monoclinic BaIrO3(1 0 0) (space group C2/m), Ba termination above O by DFT-r2SCAN → mean in-plane tensile surface stress 0.1 N/m
YMg2Co(0 1 0) (space group P-1), Y termination above MgCo by DFT-r2SCAN → mean in-plane tensile surface stress 0.2 N/m
Rh2FeSn (space group I4/mmm), (101) surface, ending in half a plane of Fe over Rh by DFT-r2SCAN → mean in-plane tensile surface stress 0.7 N/m
stannite Cu2HgGeS4 (space group I-42m), (101) surface, ending in half a plane of Hg over S by DFT-r2SCAN → mean in-plane tensile surface stress -0.3 N/m
VMo2S4(1 0 0) (space group C2/m), half a plane of V termination above S by DFT-r2SCAN → mean in-plane tensile surface stress -0.3 N/m
La5Sn2O12(1 1 -2) (space group C2/m), O termination above SnO4, O and 5 La by DFT-r2SCAN → mean in-plane tensile surface stress 1.1 N/m
Lu2In(11-20) (space group P63/mmc), Lu2In termination above Lu2In by DFT-r2SCAN → mean in-plane tensile surface stress 1.5 N/m
BaYPd2As2(10-10) (space group P-3m1), PdAs termination above BaY by DFT-r2SCAN → mean in-plane tensile surface stress 0.5 N/m
CeReB4(1 0 0) (space group Pbam), B (out of CeReB) termination above B, CeRe (out of CeReB), B, B, B, B, CeReB, B, B, CeReB and B by DFT-r2SCAN → mean in-plane tensile surface stress 2.0 N/m
NbAu2 (space group P6/mmm), (10-11) surface, ending in Au over Nb by DFT-r2SCAN → mean in-plane tensile surface stress 2.8 N/m
Ba2Cu2HfSe5 (space group C2/m), (010) surface, ending in Ba2Cu2HfSe5 over Ba2Cu2HfSe5 by r2SCAN+rVV10 → mean in-plane tensile surface stress 0.2 N/m
AgPS (space group Pnma), (011) surface, ending in Ag over P by DFT-r2SCAN → mean in-plane tensile surface stress 0.9 N/m
PaP2(0 0 1) (space group P4/nmm), P termination above Pa by DFT-r2SCAN → mean in-plane tensile surface stress 3.1 N/m
CoSn (space group P6/mmm), (10-10) surface, ending in half a plane of CoSn over Sn by DFT-r2SCAN → mean in-plane tensile surface stress 1.6 N/m
half-Heusler DyPtSb(1 1 0), DyPtSb termination above DyPtSb by DFT-r2SCAN (remark: 4f levels left out) → mean in-plane tensile surface stress 1.3 N/m
LaIrSiP(1 1 3) (space group P4/nmm), P (out of LaP) termination above La (out of LaP) and Si by DFT-r2SCAN → mean in-plane tensile surface stress 0.0 N/m